Simulation summary

formula, case, functional, remark, result
amorphous InGaZnO4, "O atom (of a hydroxyl; neighbours In at 2.14 Å (which has 6 O), Zn at 2.21 Å (6 O); H at 0.981 Å; 0.98 Å from the defect) at interstitial H (charge +1; as a hydroxyl; nearest metals Zn at 2.5 Å, Zn at 2.5 Å, In at 2.6 Å, In at 2.8 Å and In at 3.1 Å), 1 eV broadening, energy scale calibrated to ZnO's measured peak", LAK with a full core hole on r2SCAN geometries, not checked against measurements; a learned potential made the glass; includes a lasting rearrangement of the glass, peak cross-section of the O K-edge absorption (1st of 2 peaks) 0.91 Mb; peak cross-section of the O K-edge absorption (2nd of 2 peaks) 1.26 Mb
amorphous In-Ga-Zn-O (In:Ga:Zn = 1:1:4), "O atom (neighbours Zn at 2.01 Å (which has 4 O), Zn at 2.02 Å (4 O), Zn at 2.05 Å (4 O), Zn at 2.07 Å (4 O); 1.93 Å from the defect) at an O vacancy (charge +2; the missing O was bonded to 4 Zn; nearest metals Zn at 2.0 Å, Zn at 2.1 Å, Zn at 2.2 Å, Zn at 2.8 Å and Zn at 3.3 Å), broadening = 1 eV, energy calibrated to expt. ZnO peak", LAK with a full core hole on r2SCAN geometries, not checked against measurements; a learned potential made the glass, peak cross-section of the O K-edge absorption (1st of 3 peaks) 1.21 Mb; peak cross-section of the O K-edge absorption (2nd of 3 peaks) 0.57 Mb; peak cross-section of the O K-edge absorption (3rd of 3 peaks) 0.55 Mb
amorphous In-Ga-Zn-O (In:Ga:Zn = 2:1:1), "O atom (neighbours Ga at 1.84 Å (which has 4 O), Zn at 1.92 Å (4 O), In at 2.17 Å (6 O), In at 2.59 Å (5 O); 2.63 Å from the defect) at an O vacancy (charge 0; the missing O was bonded to 2 In and 1 Ga; nearest metals In at 1.6 Å, In at 1.8 Å, In at 2.7 Å, Ga at 2.8 Å and Ga at 3.4 Å), broadening = 1 eV, energy calibrated to expt. ZnO peak", LAK with a full core hole on r2SCAN geometries, not checked against measurements; a learned potential made the glass, peak cross-section of the O K-edge absorption (1st of 3 peaks) 0.94 Mb; peak cross-section of the O K-edge absorption (2nd of 3 peaks) 1.01 Mb; peak cross-section of the O K-edge absorption (3rd of 3 peaks) 0.48 Mb
amorphous Ga2O3, "O atom (neighbours Ga at 1.88 Å (which has 5 O), Ga at 1.92 Å (4 O), Ga at 1.99 Å (6 O)), defect-free, quenched sample 4, 1 eV broadening, energy scale calibrated to ZnO's measured peak", r2SCAN with half a core hole, not checked against measurements; a learned potential made the glass, peak cross-section of the O K-edge absorption (1st of 4 peaks) 1.03 Mb; peak cross-section of the O K-edge absorption (2nd of 4 peaks) 0.92 Mb; peak cross-section of the O K-edge absorption (3rd of 4 peaks) 0.91 Mb; peak cross-section of the O K-edge absorption (4th of 4 peaks) 0.50 Mb
amorphous In-Zn oxide (In:Zn = 1:1), "O atom (neighbours In at 2.11 Å (which has 5 O), In at 2.30 Å (6 O), In at 2.31 Å (6 O), Zn at 2.45 Å (5 O)), defect-free, quenched sample 2, 1 eV broadening, energy scale calibrated to ZnO's measured peak", LAK with a full core hole on r2SCAN geometries, not checked against measurements; a learned potential made the glass, peak cross-section of the O K-edge absorption (1st of 2 peaks) 0.98 Mb; peak cross-section of the O K-edge absorption (2nd of 2 peaks) 0.89 Mb
amorphous In-Ga-Zn oxide (In:Ga:Zn = 3:1:1), "O atom (neighbours Ga at 1.80 Å (which has 4 O), In at 2.06 Å (4 O), Zn at 2.06 Å (5 O); 3.22 Å from the defect) at an O vacancy (charge 0; the missing O was bonded to 3 In and 1 Ga; nearest metals Ga at 1.6 Å, In at 1.8 Å, In at 2.4 Å, In at 2.7 Å and In at 3.4 Å), 1 eV broadening, energy scale calibrated to ZnO's measured peak", r2SCAN with half a core hole, not checked against measurements; a learned potential made the glass, peak cross-section of the O K-edge absorption (1st of 3 peaks) 1.04 Mb; peak cross-section of the O K-edge absorption (2nd of 3 peaks) 0.74 Mb; peak cross-section of the O K-edge absorption (3rd of 3 peaks) 0.70 Mb
amorphous In-Ga-Zn-O (In:Ga:Zn = 4:2:3), "O atom (neighbours Ga at 1.87 Å (which has 4 O), In at 2.22 Å (6 O), In at 2.32 Å (6 O)), quenched sample no. 1, free of defects, convolved with a 1 eV broadening function, energies calibrated on the observed peak of ZnO", r2SCAN with half a core hole, not checked against measurements; a learned potential made the glass, peak cross-section of the O K-edge absorption (1st of 2 peaks) 0.99 Mb; peak cross-section of the O K-edge absorption (2nd of 2 peaks) 1.11 Mb
amorphous In-Ga-O with In:Ga = 1:1, "O atom (neighbours In at 2.19 Å (which has 4 O), In at 2.20 Å (5 O), In at 2.21 Å (6 O), In at 2.24 Å (5 O); 2.76 Å from the defect) at an O vacancy (charge 0; the missing O was bonded to 2 In and 1 Ga; nearest metals Ga at 1.7 Å, In at 1.9 Å, In at 2.0 Å, Ga at 3.7 Å and In at 3.7 Å), broadening = 1 eV, energy calibrated to expt. ZnO peak", r2SCAN with half a core hole, not checked against measurements; a learned potential made the glass; the structure isn't a minimum in HSE06, peak cross-section of the O K-edge absorption (1st of 3 peaks) 1.13 Mb; peak cross-section of the O K-edge absorption (2nd of 3 peaks) 0.70 Mb; peak cross-section of the O K-edge absorption (3rd of 3 peaks) 1.08 Mb